Simulation summary

When an O atom (bonded to 4 Hf at 2.11 to 2.33 Å; 6.0 Å into the amorphous HfO2 from the interface) in a stack of amorphous HfO2 on an amorphous InGa3Zn2O8 substrate is calculated with HSE06 ΔSCF (remark: atoms' shifts narrowly missed their lab check; one small model of the interface; includes this model's interface dipole), the O 1s XPS peak shift towards higher binding energy from the average position inside the amorphous InGa3Zn2O8 is -1.13 eV. When gaseous InCl3(NMe3) (name: trichloro(trimethylamine)indium) is calculated with ωB97M-V//ωB97X-D3(BJ), the energy change of the cation on relaxation from the neutral geometry (cation consists of weakly bound fragments) is -1.76 eV.